{"formula": "Mg2TaN3", "sg": "C2/c, No. 15", "xc": "r²SCAN", "Mg a-axis RMS displacement at 298 K [Å]": 0.068, "Mg rms displacement from equilibrium along b, ⟨u_b²⟩^(1/2), at 298 K [Å]": 0.073, "r.m.s. amplitude of thermal vibration of Mg along the c-axis at T = 298 K [Å]": 0.071, "Ta a-axis RMS displacement at 298 K [Å]": 0.058, "Ta rms displacement from equilibrium along b, ⟨u_b²⟩^(1/2), at 298 K [Å]": 0.054, "r.m.s. amplitude of thermal vibration of Ta along the c-axis at T = 298 K [Å]": 0.050}
{"formula": "SrAl2Te2Se2", "sg": "Cccm, No. 66", "xc": "r2SCAN and r2SCAN+rVV10", "highest polar LO phonon frequency [cm-1]": 384}
{"formula": "InGa2F9", "sg": "P321", "xc": "r²SCAN", "stiffness coefficient c11 [GPa]": 56.8, "stiffness coefficient c12 [GPa]": -18.2, "stiffness coefficient c13 [GPa]": 31.3, "stiffness coefficient c33 [GPa]": 153, "stiffness coefficient c44 [GPa]": 55.9, "stiffness coefficient c14 [GPa]": -24.3}
{"formula": "4H-CdBr2", "xc": "r2SCAN+rVV10 and r2SCAN", "electron polaron coupling constant α": 1.64, "polaronic binding energy of a conduction electron [meV]": 34, "electron polaron mass [m_0]": 0.38, "average energy of the polar longitudinal-optic modes [meV]": 20}
{"formula": "Ca4As2Te", "sg": "Fd-3m, No. 227", "xc": "r2SCAN+rVV10 and r2SCAN", "average energy of the polar longitudinal-optic modes [meV]": 26}
{"formula": "NiAs-type CrSb", "xc": "r²SCAN", "vibrational free energy at 50 K [meV per atom]": 30, "vibrational free energy at 100 K [meV per atom]": 26, "vibrational free energy at 200 K [meV per atom]": 7, "vibrational free energy at 298 K [meV per atom]": -23, "vibrational free energy at 600 K [meV per atom]": -159, "vibrational free energy at 1000 K [meV per atom]": -398}
{"formula": "Ba3Te2O9", "sg": "R-3c, No. 167", "case": "evaluated at temperature T = 300 K", "xc": "r²SCAN", "κ_lat (a axis) [W/m-K]": 0.86, "lattice thermal conductivity κl in the b direction [W/m-K]": 0.86, "lattice part of the thermal conductivity along c [W/m-K]": 1.3}
{"formula": "ZnBeSe2", "sg": "P-4m2, No. 115", "case": "holes", "xc": "HSE06 + spin-orbit coupling", "(S²σ/τ)_max at T = 300 K [×10¹⁰ W/(m K² s)]": 6.6, "(S²σ/τ)_max at T = 600 K [×10¹⁰ W/(m K² s)]": 24, "(S²σ/τ)_max at T = 900 K [×10¹⁰ W/(m K² s)]": 50}
{"formula": "tau7-Fe2Al3Si3", "case": "evaluated at temperature T = 600 K", "xc": "r²SCAN", "phonon frequency at 50% of cumulative κ_lat (grain size 100 nm) [cm-1]": 59, "phonon frequency at 90% of cumulative κ_lat (grain size 100 nm) [cm-1]": 233}
{"formula": "BaLaMnNbO6", "sg": "P1, No. 1", "case": "evaluated at temperature T = 300 K", "xc": "r2SCAN+U", "lattice thermal conductivity along the a axis within a single 100 nm grain [W/m-K]": 2.1, "lattice thermal conductivity along the b axis within a single 100 nm grain [W/m-K]": 1.8, "lattice thermal conductivity along the c axis within a single 100 nm grain [W/m-K]": 1.8}
{"formula": "Ti3CSe", "sg": "Cmcm, No. 63", "xc": "r²SCAN", "a-axis plasma energy [eV]": 2.6, "plasma energy ħω_p in the b direction [eV]": 2.0, "ħω_p,c [eV]": 2.7}
{"formula": "Ag2ZnSnS4", "sg": "I-42m", "xc": "r²SCAN", "total (electronic + ionic) dielectric constant": 9.8}
{"formula": "Ca2SeS", "sg": "P4/nmm", "case": "electrons", "xc": "r2SCAN + spin-orbit coupling", "thermopower S with 1e+18 carriers/cm³ at 300 K [μV/K]": -500, "thermopower S with 1e+19 carriers/cm³ at 300 K [μV/K]": -304, "thermopower S with 1e+20 carriers/cm³ at 300 K [μV/K]": -128, "thermopower S with 1e+21 carriers/cm³ at 300 K [μV/K]": -33}
{"formula": "ZnSn2O5", "sg": "Cmcm, No. 63", "xc": "r2SCAN + spin-orbit coupling", "intrinsic thermopower at 900 K with a scattering rate proportional to the density of states [μV/K]": -872}
{"formula": "Sr2YWO6", "sg": "C2/m, No. 12", "xc": "r2SCAN+U and HSE06", "highest polar LO phonon frequency [cm-1]": 749}
{"formula": "BaZnAsF", "sg": "P4/nmm, No. 129", "case": "evaluated at temperature T = 300 K", "xc": "r²SCAN", "κ_lat (a axis) [W/m-K]": 4.6, "lattice thermal conductivity κl in the b direction [W/m-K]": 4.6, "lattice part of the thermal conductivity along c [W/m-K]": 3.2}
{"formula": "Sc2Se3", "sg": "P2_1/m, No. 11", "case": "evaluated at temperature T = 600 K", "xc": "r2SCAN+rVV10", "median vg (heat carriers, lowest-κ direction) [km s⁻¹]": 1.6, "κ-weighted median phonon lifetime for transport along the least conductive direction [ps]": 13}
{"formula": "SrSn3Se4", "sg": "Pm", "xc": "HSE06 + spin-orbit coupling", "undoped electrical conductivity over relaxation time along the best-conducting direction at 600 K [×10¹⁸ per Ω m s]": 0.0020, "undoped electrical conductivity over relaxation time along the best-conducting direction at 900 K [×10¹⁸ per Ω m s]": 0.058, "second-largest principal value of intrinsic σ/τ at 600 K [×10¹⁸ per Ω m s]": 0.0015, "second-largest principal value of intrinsic σ/τ at 900 K [×10¹⁸ per Ω m s]": 0.040, "undoped electrical conductivity normalised by relaxation time τ (third principal axis, 600 K) [×10¹⁸ per Ω m s]": 0.00044, "undoped electrical conductivity normalised by relaxation time τ (third principal axis, 900 K) [×10¹⁸ per Ω m s]": 0.012}
{"formula": "LaAsO3", "sg": "P2_1/c, No. 14", "case": "evaluated at temperature T = 600 K", "xc": "r²SCAN", "median phonon MFP for thermal transport [nm]": 14, "median group velocity of heat-carrying phonons [km s⁻¹]": 2.6, "median heat-carrier lifetime [ps]": 4.8}
{"formula": "AlCrSbO6", "sg": "P4_2nm, No. 102", "xc": "r2SCAN+U", "energy above the hull (EAH) [meV per atom]": 21, "mass density [g cm⁻³]": 5.50, "SOC-corrected formation energy [eV per atom]": -2.276}
{"formula": "FeB", "sg": "Cmcm, No. 63", "xc": "r²SCAN", "single-axis rms displacement u_rms (Fe, 298 K) [Å]": 0.055, "single-axis rms displacement u_rms (B, 298 K) [Å]": 0.064}
{"formula": "Al2SiS", "sg": "I-42d, No. 122", "xc": "HSE06 + spin-orbit coupling", "intrinsic thermopower at 900 K with a scattering rate proportional to the density of states [μV/K]": -943}
{"formula": "Ba4P2O", "sg": "Cmce", "case": "electrons", "xc": "r2SCAN + spin-orbit coupling", "thermopower S with 1e+18 carriers/cm³ at 900 K [μV/K]": -562, "thermopower S with 1e+19 carriers/cm³ at 900 K [μV/K]": -368, "thermopower S with 1e+20 carriers/cm³ at 900 K [μV/K]": -184, "thermopower S with 1e+21 carriers/cm³ at 900 K [μV/K]": -80}
{"formula": "LaRhAl4Si2", "sg": "P4/mmm", "xc": "r²SCAN", "average volume per atom [Å3/atom]": 18.1}